rhombohedral MgP2Ru [R3m] | SevenNet-0 (machine-learned potential) (remark: doubtful: it relaxed to a cell whose proportions differ from the given one's by over 8%; without LO-TO splitting) | highest zone-center phonon: 428 cm⁻¹